Simulation summary

Formula & Case & Method & Remark & Isotropic ¹⁷O hyperfine coupling [MHz] & Principal ¹⁷O hyperfine value (smallest in size) [MHz] & Principal ¹⁷O hyperfine value (middle in size) [MHz] & Principal ¹⁷O hyperfine value (largest in size) [MHz] \\
\hline
a-InGaZnO$_{4}$ (low density, 4.75 g/cc) & O atom (neighbours Zn at 1.97 Å (which has 3 O), Zn at 2.04 Å (4 O), In at 2.20 Å (6 O), In at 2.25 Å (6 O); 3.54 Å from the defect) at an O vacancy holding one H (charge 0; as H on metal; the missing O was bonded to 1 In, 1 Ga and 1 Zn; nearest metals In at 1.8 Å, Zn at 2.0 Å, Ga at 2.3 Å, In at 3.7 Å and Zn at 4.1 Å) & LAK on r2SCAN geometries & not checked against measurements; a learned potential made the glass; this form is never the stable one in HSE06 & -19.9 & -15.3 & -15.4 & -28.9 \\